formula & space group & system & expt. & method & remark & ΔH_f [eV/atom] \\
\hline
ordered Sn0.6Ge0.4 & R-3m, no. 166 & - & - & optB88-vdW & - & 0.22 \\
Be2Hg2S3Se & P3m1, no. 156 & - & - & DFT (PBE) & - & -0.39 \\
In3Ga3AlP7 (indium gallium aluminum phosphide) & R3m, no. 160 & - & - & PBE+D3(BJ) & doubtful: it includes the strain energy of another functional's geometry & -0.33 \\
InGa4AlP6 & P3m1 & - & - & DFT (PBE) & - & -0.40 \\
Ba2Li2PAs & Pmm2, no. 25 & - & - & DFT (PBE) & - & -0.92 \\
SnSi3C2Ge2 & Amm2 & - & - & DFT (PBE) & doubtful: it includes the strain energy of another functional's geometry & 0.41 \\
ordered Sn0.375Si0.625 & P-43m, no. 215 & - & - & DFT (PBEsol) & - & 0.13 \\
ordered Hf1.5Zr0.5N & Amm2, no. 38 & - & - & DFT (r2SCAN) & - & -1.42 \\
TiCoNiAl & P4mm & - & - & DFT (PBE) & - & -0.51 \\
RuCo3NiSi10 (ruthenium cobalt nickel silicide) & Cm, no. 8 & - & - & DFT (r2SCAN) & - & -0.39 \\
Ba2TiSnO6 (barium titanium tin oxide) & Pmm2, no. 25 & - & - & SevenNet-l3i5 (machine-learned potential) & - & -2.64 \\
CuInTe2 (copper indium telluride) & R-3m, no. 166 & - & CuInTe2 (I-42d): formation enthalpy = -107.1 kJ/mol & WC & - & -0.08 \\
MgAg2SnSe4 (magnesium silver tin selenide) & C2/m, no. 12 & - & - & DFT (PBE) & - & -0.44 \\
Bi2SeTe2 & - & sheet & - & MS2 & - & -0.23 \\
SiGe & Imm2 & - & - & AM05 & - & 0.02 \\
SnGeSi2O8 & Imm2, no. 44 & - & - & SevenNet-l3i5 (machine-learned potential) & - & -2.01 \\
Ni6BSn2 & P-62m, no. 189 & - & - & DFT (PBE) & - & -0.16 \\
HfTiWC & P-6m2 & - & - & DFT (PBEsol) & - & -0.22 \\
CuMgAlAs2 (copper magnesium aluminum arsenide) & Pmmm, no. 47 & - & - & DFT (PBE) & - & 0.02 \\
ordered Si0.5Sn0.5 & P63mc, no. 186 & - & - & optB88-vdW & doubtful: it includes the strain energy of another functional's geometry & 0.17 \\
Co3Hf3Ge2Si & P-6, no. 174 & - & - & RPBE & doubtful & -0.64 \\
B3Al2P5 & R3m, no. 160 & - & - & DFT (PBE) & - & -0.23 \\
Li2MgPb & P63/mmc & - & - & PW91 & - & -0.24 \\
SrCaRuO4 (strontium calcium ruthenium oxide) & I4mm, no. 107 & - & - & DFT (PBE) & doubtful: it includes the strain energy of another functional's geometry & -2.06 \\